With r2SCAN shifted to the HSE06 gap, we obtain for monoclinic Cr<sub>2</sub>NiNa<sub>3</sub>S<sub>6</sub> (space group #12) a refractive index in the long-wavelength limit of 2.93, an ε<sub>∞</sub> of 8.59, a RI at 589 nm of 3.03, a long-wavelength birefringence of 0.521, a Δn(589 nm) of 0.870 and a direct-transition absorption onset at α = 1 × 10⁴ cm⁻¹ of 0.90 eV. Calculations on C7H18N2O6 (space group P21) with r2SCAN+rVV10 shifted to the HSE06 gap yield a refractive index in the long-wavelength limit of 1.54, an ε<sub>∞</sub> of 2.36, a RI at 589 nm of 1.55, a long-wavelength birefringence of 0.071, a Δn(589 nm) of 0.076 and a reciprocal dispersive power of 66. With r2SCAN+U shifted to the HSE06 gap, we obtain for monoclinic MnB<sub>2</sub>O<sub>4</sub> (space group #15) a refractive index in the long-wavelength limit of 1.75, an ε<sub>∞</sub> of 3.06, a RI at 589 nm of 1.77, a long-wavelength birefringence of 0.025, a Δn(589 nm) of 0.027 and a reciprocal dispersive power of 73. With r2SCAN shifted to the HSE06 gap, we obtain for tetragonal AgNaC<sub>2</sub> (space group #123) a refractive index in the long-wavelength limit of 1.99, an ε<sub>∞</sub> of 3.96, a RI at 589 nm of 2.09, a long-wavelength birefringence of 0.405, a Δn(589 nm) of 0.442 and a direct-transition absorption onset at α = 1 × 10⁴ cm⁻¹ of 3.61 eV. Calculations on monoclinic VIn<sub>2</sub>Cl<sub>2</sub>F<sub>2</sub> (space group #12) with r2SCAN+U+rVV10 shifted to the HSE06 gap yield a refractive index in the long-wavelength limit of 2.17, an ε<sub>∞</sub> of 4.69, a RI at 589 nm of 2.40, a long-wavelength birefringence of 0.291, a Δn(589 nm) of 0.541 and a direct-transition absorption onset at α = 1 × 10⁴ cm⁻¹ of 2.04 eV. With r2SCAN+U shifted to the HSE06 gap, we obtain for orthorhombic Ti<sub>6</sub>BaO<sub>11</sub> (space group #36) a refractive index in the long-wavelength limit of 2.63, an ε<sub>∞</sub> of 6.90, a RI at 589 nm of 2.62, a long-wavelength birefringence of 0.203, a Δn(589 nm) of 0.582 and a direct-transition absorption onset at α = 1 × 10⁴ cm⁻¹ of 1.31 eV. With r2SCAN+rVV10 shifted to the HSE06 gap, we obtain for monoclinic GdKGeS<sub>4</sub> (space group #4) a refractive index in the long-wavelength limit of 2.21, an ε<sub>∞</sub> of 4.90, a RI at 589 nm of 2.31, a long-wavelength birefringence of 0.102, a Δn(589 nm) of 0.125 and a reciprocal dispersive power of 18. Calculations on monoclinic VTiLa<sub>2</sub>O<sub>6</sub> (space group #14) with r2SCAN+U shifted to the HSE06 gap yield a refractive index in the long-wavelength limit of 2.51, an ε<sub>∞</sub> of 6.31, a RI at 589 nm of 3.99, a long-wavelength birefringence of 0.019, a Δn(589 nm) of 0.317 and a direct-transition absorption onset at α = 1 × 10⁴ cm⁻¹ of 1.90 eV. With r2SCAN+U shifted to the HSE06 gap, we obtain for Ca2TaVO6 (space group P21/c) a refractive index in the long-wavelength limit of 2.10, an ε<sub>∞</sub> of 4.42, a RI at 589 nm of 2.18, a long-wavelength birefringence of 0.041, a Δn(589 nm) of 0.063 and a direct-transition absorption onset at α = 1 × 10⁴ cm⁻¹ of 2.85 eV. Calculations on monoclinic AgTeO<sub>4</sub> (space group #14) with r2SCAN shifted to the HSE06 gap yield a refractive index in the long-wavelength limit of 2.60, an ε<sub>∞</sub> of 6.78, a RI at 589 nm of 4.27, a long-wavelength birefringence of 0.493, a Δn(589 nm) of 1.962 and a direct-transition absorption onset at α = 1 × 10⁴ cm⁻¹ of 1.94 eV. With r2SCAN shifted to the HSE06 gap, we obtain for TlYV2O8 (space group I-4m2) a refractive index in the long-wavelength limit of 2.16, an ε<sub>∞</sub> of 4.66, a RI at 589 nm of 2.24, a long-wavelength birefringence of 0.143, a Δn(589 nm) of 0.155 and a reciprocal dispersive power of 19. With r2SCAN shifted to the HSE06 gap + SOC, we obtain for tetragonal YbHAt (space group #129) a refractive index in the long-wavelength limit of 2.48, an ε<sub>∞</sub> of 6.15, a RI at 589 nm of 3.04, a long-wavelength birefringence of 0.078, a Δn(589 nm) of 0.204 and a direct-transition absorption onset at α = 1 × 10⁴ cm⁻¹ of 2.03 eV. Calculations on RuGa2 (space group Fddd) with r2SCAN shifted to the HSE06 gap yield a refractive index in the long-wavelength limit of 4.69, an ε<sub>∞</sub> of 22.0, a RI at 589 nm of 5.15, a long-wavelength birefringence of 0.434, a Δn(589 nm) of 0.782 and a direct-transition absorption onset at α = 1 × 10⁴ cm⁻¹ of 1.52 eV. Calculations on Sr2CdTeO6 (space group P21/c) with r2SCAN shifted to the HSE06 gap yield a refractive index in the long-wavelength limit of 1.92, an ε<sub>∞</sub> of 3.67, a RI at 589 nm of 1.95, a long-wavelength birefringence of 0.009, a Δn(589 nm) of 0.010 and a reciprocal dispersive power of 32. With r2SCAN+U shifted to the HSE06 gap, we obtain for tetragonal RuCr<sub>3</sub>Sr<sub>8</sub>O<sub>16</sub> (space group #97) a refractive index in the long-wavelength limit of 2.25, an ε<sub>∞</sub> of 5.06, a RI at 589 nm of 2.54, a long-wavelength birefringence of 0.097, a Δn(589 nm) of 0.255 and a direct-transition absorption onset at α = 1 × 10⁴ cm⁻¹ of 2.05 eV. With r2SCAN shifted to the HSE06 gap + SOC, we obtain for orthorhombic Bi<sub>2</sub>GaNaRb<sub>2</sub> (space group #72) a refractive index in the long-wavelength limit of 3.89, an ε<sub>∞</sub> of 15.1, a RI at 589 nm of 3.18, a long-wavelength birefringence of 0.918, a Δn(589 nm) of 0.701 and a direct-transition absorption onset at α = 1 × 10⁴ cm⁻¹ of 0.25 eV.